Computed values

When tetragonal MoNi4 (I4/m) ([110] axis strained uniaxially by -0.75%) is calculated with SCAN+rVV10, the near-Fermi-level density of states (DOS, window half-width ≈ 0.2 eV) is 0.978 states/eV per atom.